formula; symmetry; theory; remark; mean Fermi velocity [10⁵ m/s]
indium aluminum antimonide (InAlSb2); Cm; r²SCAN+D3(BJ); doubtful; 9.195